Simulation summary

[r2SCAN] wurtzite GaN, defect pair of the F interstitial and Mg on the Ga site (Fᵢ–Mg_Ga), charge 0, Cs symmetry, atom: the defect's F, with 1 N and 1 Mg as neighbours: bond angle N-F-Mg = 148 degrees